Computed values

formula & space group & theory & volume [Å³/atom] \\
\hline
monoclinic Ge5Se5S & Cm & PET-OMAD-S (machine-learned potential) & 22 \\